Calculated properties

r²SCAN gives the (11-20) surface of ferroelectric LiNbO3 in R3c (7.8 Å film) (remark: doubtful: it includes the strain energy of another functional's geometry) a specific surface energy of 1.3 J m-2.
PET-OMAD-S (machine-learned potential) predicts that the (10-10) surface of AgNiSn2 in P-3m1 (3.6 Å film) has a specific surface energy of 0.9 J m-2.
LDA predicts that the (11-20) facet of MoZrCN in P3m1 (6.0 Å film) has a specific surface energy of 3.0 J m-2.
LDA predicts that the (11-20) facet of gallium aluminum arsenide GaAl4As5 in R3m (6.1 Å film) (remark: doubtful: it includes the strain energy of another functional's geometry) has a specific surface energy of 0.9 J m-2.
PET-OMat-S (machine-learned potential) gives the (10-10) facet of lutetium fluoride LuF3 in P-3m1 (9.9 Å film) a specific surface energy of 0.4 J m-2.
r2SCAN+rVV10 gives the (110) facet of LiPd2Sn intermetallic in Fm-3m (8.9 Å film) (remark: doubtful: it includes the strain energy of another functional's geometry) a specific surface energy of 1.2 J m-2.
GGA-PBE gives the (100) facet of FeCo2Ni2 intermetallic in C2/m (3.5 Å film) (remark: doubtful: it includes the strain energy of another functional's geometry) a specific surface energy of 2.9 J m-2.
vdW-DF predicts that the (110) surface of LiFe2ZnAs2 in Pmma (5.8 Å film) (remark: doubtful: it includes the strain energy of another functional's geometry) has a specific surface energy of 1.1 J m-2.
GGA-PBEsol gives the (100) surface of BAlN2 in Pmn21 (4.2 Å film) a specific surface energy of 1.6 J m-2.
vdW-DF2 predicts that the (10-11) facet of hexagonal La2O3 (8.9 Å film) has a specific surface energy of 1.3 J m-2.
LAK gives the (110) facet of scandium indium nitride ScInN2 in P4/mmm (11.4 Å film) (remark: doubtful: it includes the strain energy of another functional's geometry) a specific surface energy of 0.9 J m-2.
r²SCAN predicts that the (110) surface of NaHS in P21/m (8.7 Å film) has a specific surface energy of 0.2 J m-2.